Task: estimate the DFT (LDA) result for an I<sub>S</sub> center (site 1 of 2) in ordered ZnS<sub>0.4</sub>Se<sub>0.2</sub>Te<sub>0.4</sub> (Cm) (1/6 substitution) (remark: doubtful: it includes the strain energy of another functional's geometry).
Answer: substitution energy 2.04 eV

Q: What does PET-OMat-S (machine-learned potential) give for MoSi<sub>3</sub>C<sub>4</sub>(010) (Cm) (film 6.1 angstroms in thickness)?
A: The surface energy is 2.04 J/m².

Q: What does DFT-PBEsol give for Co substituting for Ir in Hf2MnIr (P4/mmm) (1 in 8)?
A: The substitution energy is 1.08 eV.

Task: estimate the DFT-r2SCAN result for a neutral V<sub>Pd</sub> center in NiPdScMg (F-43m) (32 atoms/cell).
Answer: mean outward shift of the defect site's first shell of neighbours -0.059 Å and largest shift of a host atom 0.115 Å

Q: What does DFT-HSE06 give for the (100) surface of KAuBr3 (C2/m) (21.5 Å film)?
A: The calculated smallest direct gap is 1.215 eV.

Task: estimate the DFT-PBEsol result for ordered InP<sub>0.5</sub>Sb<sub>0.5</sub>(010) (Cm) (film 10.9 angstroms in thickness).
Answer: surface energy 0.49 J/m²

Task: estimate the DFT-r2SCAN result for AlCuMg<sub>2</sub> (P4mm).
Answer: density of states within about 0.4 eV of the Fermi level 0.323 states/eV per atom

Task: estimate the PBEsol+D3(BJ) result for ordered Mg<sub>0.25</sub>Hg<sub>0.25</sub>Zn<sub>0.5</sub>Se<sub>0.25</sub>S<sub>0.75</sub> (Cm) (remark: doubtful: it includes the strain energy of another functional's geometry).
Answer: formation energy -0.77 eV per atom

Task: estimate the DFT-r2SCAN result for 2H-cuprous aluminate(10-10) (P6<sub>3</sub>/mmc) (film 9.9 angstroms in thickness).
Answer: ionization potential 4.82 eV

Q: What does r2SCAN+D4 give for an As<sub>S</sub> center (next to 3 Ba, 1 Ca and 2 Sr) in ordered Ba<sub>0.5</sub>Sr<sub>0.25</sub>Ca<sub>0.25</sub>S (P2/m) (1/16 substitution)?
A: The net spin moment of the cell is 1 μB and the largest spin moment on one atom is 0.588 μB.

Task: estimate the HSE12s result for lithium peroxide(010) (Pnma) (film 9.8 angstroms in thickness).
Answer: ionization potential 6.54 eV

Task: estimate the r2SCAN+SOC result for CuAg<sub>3</sub>(110) (P4/mmm) (film 6.0 angstroms in thickness).
Answer: calculated band gap 0.00 eV

Task: estimate the DFT-r2SCAN result for ordered PbS<sub>0.25</sub>Se<sub>0.5</sub>Te<sub>0.25</sub>(001) (C2/m) (film 14.2 angstroms in thickness).
Answer: ionization potential 5.50 eV

Task: estimate the HSE03 result for CuCs<sub>5</sub>Sb<sub>2</sub>(11-20) (R-3m) (film 12.7 angstroms in thickness).
Answer: calculated smallest direct gap 0.583 eV

Q: What does vdW-DF3-opt2 give for an Al<sub>Sn</sub> center in Sn<sub>4</sub>Rh<sub>4</sub>Ba<sub>3</sub> (I-42m) (1/12 substitution)?
A: The density of states within about 0.4 eV of the Fermi level is 0.587 states/eV per atom.

Task: estimate the DFT-PBEsol result for SrBa<sub>2</sub>SeO<sub>6</sub> (Fm-3m).
Answer: calculated band gap 2.74 eV

Q: What does TM give for In<sub>2</sub>CuAgNi<sub>2</sub>(11-20) (P3m1) (film 6.5 angstroms in thickness) (remark: doubtful: it includes the strain energy of another functional's geometry)?
A: The surface energy is 1.37 J/m².

Task: estimate the r2SCAN-L result for a Sc<sub>Zr</sub> center in Ir<sub>6</sub>Zr<sub>2</sub>B (P4/mmm) (1/8 substitution) (remark: doubtful: it includes the strain energy of another functional's geometry).
Answer: substitution energy 0.08 eV

Task: estimate the DFT-HSE06 result for a Na<sub>Ca</sub> center (4-fold site) in Ga<sub>3</sub>Ca<sub>5</sub> (Fmmm) (1/20 substitution).
Answer: density of states within about 0.4 eV of the Fermi level 0.541 states/eV per atom

Q: What does DFT-r2SCAN give for a neutral V<sub>Ca</sub> center (11-fold site) in Bi<sub>8</sub>Ag<sub>3</sub>Ca<sub>4</sub> (P-4m2) (30 atoms/cell)?
A: The density of states within about 0.4 eV of the Fermi level is 0.485 states/eV per atom.

Task: estimate the vdW-DF-C09 result for the (100) surface of Rh4Ni3Ge (I4/mmm) (7.6 Å film).
Answer: density of states within about 0.2 eV of the Fermi level 1.635 states/eV per atom, spin polarisation near the Fermi level -14.93 % and largest spin moment on one atom 0.425 μB

Q: What does DFT-HSE06 give for the (001) surface of LuBiO4 (P21/c) (7.6 Å film)?
A: The calculated smallest direct gap is 1.762 eV.

Q: What does DFT-PBEsol give for AlAu<sub>3</sub>Mn<sub>2</sub>(110) (P4mm) (film 4.8 angstroms in thickness)?
A: The work function is 4.76 eV.

Q: What does PBEsol+SOC give for Ni<sub>3</sub>CoFe<sub>2</sub> (P-3m1)?
A: The net magnetic moment is 1.41 μB per atom.